Simulation summary

IrRhSrP2 in P3_221 by r²SCAN => E_above_hull 0.0 meV atom⁻¹, energy of cohesion 5.31 eV per atom, crystal density 7.99 g/cm^3, E_form (SOC) -1.075 eV per atom
NiSb2Se4 in C2/m by r2SCAN+rVV10 => E_above_hull 18 meV atom⁻¹, energy of cohesion 3.34 eV per atom, crystal density 5.92 g/cm^3, E_form (SOC) -0.292 eV per atom
Ti5NbRh2 in I4/mmm by r²SCAN => total magnetic moment per atom 0.00 μ_B/atom
GaNa6P3 in P-1 by r²SCAN => K0 28 GPa
Ga2LiSbO6 in C2/c, Mössbauer hyperfine parameters of 121Sb by r²SCAN => δ(Sb) relative to InSb 8.31 mm/s, Sb quadrupole coupling constant 4.85 mm/s, electric field gradient Vzz at Sb -11.1 ×10²¹ V/m², antimony electric field gradient (EFG) asymmetry parameter 0.39
Co3MnTi4 in P4/mmm by r²SCAN => local magnetic moment on Mn 0.11 μB
Ni6SiTe2 in I4mm by r²SCAN => volume magnetization μ0M 0.020 T, spin polarisation P(EF) 1 %
Pb4BaTe5 in Immm by r2SCAN+rVV10 => mean energy of the filled tellurium 5s states measured from the valence band edge -10.23 eV, Te 5p orbital occupancy per atom 4.6, mean energy of the filled tellurium 5p states measured from the valence band edge -1.59 eV
C7H7IN2O in C2/c by r2SCAN+rVV10 => abs(CQ) for I 1769 MHz, maximum iodine nuclear quadrupole resonance (NQR) frequency 530 MHz
TiCrLaBaO6 in F-43m by r2SCAN+U => ΔE to next VB (same spin) 0.27 eV
Ga2ZnRuSr in P4/mmm by r²SCAN => small-sphere absorption in water over the 400–700 nm range 8.8 μm²/μm³, small-sphere absorption in water over the 700–1350 nm range 2.5 μm²/μm³
Pt2CuS4 in P2/m by r²SCAN => average electron effective mass 0.32 mₑ
C12H12CoN8 in P2_1/c by r2SCAN+rVV10 => electric field gradient Vzz at Co 10.4 ×10²¹ V/m², cobalt electric field gradient (EFG) asymmetry parameter 0.57, abs(CQ) for Co 106 MHz, maximum cobalt nuclear quadrupole resonance (NQR) frequency 21.9 MHz
Ga2Ti5As2 in Cmce by r²SCAN => Ti 3d orbital occupancy per atom 2.9, normalized first moment of the occupied Ti 3d projected density of states about EF -1.65 eV, Ga 4s orbital occupancy per atom 1.2, normalized first moment of the occupied Ga 4s projected density of states about EF -6.88 eV, Ga 4p orbital occupancy per atom 2.6, normalized first moment of the occupied Ga 4p projected density of states about EF -2.55 eV
Al6GaCuLa2 in P4mm by r²SCAN => density of states at the Fermi energy 0.28 per eV per atom
GaScRb2Br6 in R-3 by r2SCAN+rVV10 => electron DOS effective mass 4.1 mₑ, CB effective density of states at 300 K 2.1e+20 cm^-3, energy difference between the first and second conduction bands 0.04 eV, hole mass 1.0 mₑ, hole DOS effective mass 2.2 mₑ, effective DOS Nv (T = 300 K) 8.1e+19 cm^-3
VPd5Au4 in P4/mmm by r²SCAN => Bader volume averaged over V sites 10.4 Å³, Bader volume averaged over Pd sites 15.7 Å³, Bader volume averaged over Au sites 17.3 Å³
AgYTeSe in Cmm2 by r2SCAN+rVV10 => 11 component of the elastic stiffness tensor in Voigt notation 107 GPa, 12 component of the elastic stiffness tensor in Voigt notation 21.2 GPa, 13 component of the elastic stiffness tensor in Voigt notation 35.5 GPa, 22 component of the elastic stiffness tensor in Voigt notation 96.1 GPa, 23 component of the elastic stiffness tensor in Voigt notation 46.6 GPa, 33 component of the elastic stiffness tensor in Voigt notation 73.8 GPa
C8H8Br2N2O3 in Cc by r2SCAN+rVV10 => K0 15 GPa
NpNiBa2S5 in Cmc2_1 by r2SCAN+rVV10 shifted to the HSE06 gap => refractive index along the a axis at 589 nm 2.94, refractive index nb at 589 nm 2.64, n (E ∥ c, λ = 589 nm) 2.49
PdNi2Li2O6 in C2/m by r2SCAN+U => Bader volume averaged over Li sites 3.0 Å³, Bader volume averaged over Ni sites 7.6 Å³, Bader volume averaged over Pd sites 10.8 Å³, Bader volume averaged over O sites 12.4 Å³
NiMg30SrO32 in P4/mmm by r2SCAN+U shifted to the HSE06 gap => threshold energy for direct absorption of 1 per micrometer 6.05 eV, calculated absorption threshold measured from the band-gap energy 0.49 eV, threshold energy for direct absorption of 10 per micrometer 6.74 eV, direct absorption coefficient at 589 nm 0.00 per μm, ideal solar cell efficiency for a 0.5 μm thick absorber with direct absorption only 0.0 %
Al2Fe15Nd2 in R-3m by r²SCAN => 11 component of the elastic stiffness tensor in Voigt notation 187 GPa, 12 component of the elastic stiffness tensor in Voigt notation 112 GPa, 13 component of the elastic stiffness tensor in Voigt notation 68.5 GPa, 33 component of the elastic stiffness tensor in Voigt notation 186 GPa, 44 component of the elastic stiffness tensor in Voigt notation 59.2 GPa, 14 component of the elastic stiffness tensor in Voigt notation 1.8 GPa
Au2Pt3Ba in P6/mmm by r²SCAN => ε2^inter(0.5 eV) 26, ε2^inter(0.75 eV) 16, ε2^inter(1 eV) 18, ε2^inter(1.25 eV) 31, ε2^inter(1.5 eV) 33, ε2^inter(2 eV) 22